Calculated properties

When Ti6NbAl5 (Cmmm) ((010) plane strained biaxially by +2.4%) is calculated with r2SCAN, the lattice constant a is 4.630 Å, the lattice constant b is 13.42 Å, the lattice constant c is 6.495 Å, the density is 4.237 g/cm³, the mean distance to the nearest neighbour is 2.722 Å and the shortest distance from Ti to its first shell of neighbours is 2.683 Å.
We ran PBEsol on Ag2FeSnS4 (Fmm2) ((001) plane strained biaxially by -2%) and found that its lattice constant a is 7.604 Å, its lattice constant b is 7.605 Å, its lattice constant c is 11.90 Å, its density is 5.004 g/cm³, its mean distance to the nearest neighbour is 2.327 Å and its shortest distance from Fe to its first shell of neighbours is 2.237 Å. Measurements on unstrained Ag2FeSnS4 (hocartite, I-42m) find a density of 4.77 g/cm³ (calculated for ideal formula, X-ray cell).
When KFeO6Br (P312) (at 5 gigapascals) is calculated with HSE06, the lattice constant a is 4.794 Å, the lattice constant c is 5.721 Å, the density is 3.950 g/cm³ and the mean distance to the nearest neighbour is 1.868 Å.
We ran r2SCAN on Sr3Rh7Cu2 (R-3m) (at 2.5 gigapascals) and found that its lattice constant a is 5.343 Å, its lattice constant c is 25.38 Å, its density is 8.816 g/cm³ and its mean distance to the nearest neighbour is 2.694 Å.